With r2SCAN meta-GGA, we obtain for LaLu$_3$Ni$_4$Sn$_2$ (Amm2, No. 38) a volume of 19 Å³ per atom. Calculations on Pt$_9$Li$_2$Ag (P$\bar{3}$m1, No. 164) with r2SCAN meta-GGA yield a volume of 15 Å³ per atom. With DFT-LDA, we obtain for MgCdZnSeS2 (C2) a volume of 23 Å³ per atom. Calculations on K$_2$Pd$_3$Te$_4$ (Fmmm, No. 69) with PET-MAD-S 1.6 (machine-learned potential) yield a volume of 30 Å³ per atom. Calculations on TaPd6Zn (P4/mmm) with PET-MAD-S 1.6 (machine-learned potential) yield a volume of 15 Å³ per atom. With DFT (PBEsol), we obtain for Rb$_2$PdBr$_4$Cl$_2$ (I4/mmm, No. 139) a volume of 29 Å³ per atom. Calculations on Nb$_3$W$_2$Mo$_3$ (P$\bar{1}$, No. 2) with DFT (PBEsol) (remark: doubtful: it relaxed to a cell whose proportions differ from the given one's by over 8%) yield a volume of 16 Å³ per atom. Calculations on BaCaAuO$_2$Cl (P2/m, No. 10) with TM yield a volume of 22 Å³ per atom. With DFT (PBEsol), we obtain for BaAu$_6$Ge (R$\bar{3}$m, No. 166) a volume of 22 Å³ per atom. With SevenNet-0 (machine-learned potential), we obtain for LaY2Ni4Zn2 (C2/m) a volume of 18 Å³ per atom. Calculations on Sn$_3$CuAg$_2$ (R$\bar{3}$c, No. 167) with HSEsol yield a volume of 21 Å³ per atom. Calculations on Sr$_2$Al$_3$ (Cmcm, No. 63) with PET-OMAD-S (machine-learned potential) yield a volume of 29 Å³ per atom.